Computed values

AgBSe2 (Cm, no. 8)
functional: r²SCAN+rVV10
average volume per atom: 23.4 Å³ per atom

C10H8N4S (P3221)
functional: r²SCAN+rVV10
average volume per atom: 10.3 Å³ per atom

LiCrAl6 intermetallic (P4/mmm, no. 123)
functional: r2SCAN
average volume per atom: 15.2 Å³ per atom

sodium silver technetium fluoride Na2AgTcF8 (Cmmm, no. 65)
functional: r2SCAN
average volume per atom: 14.3 Å³ per atom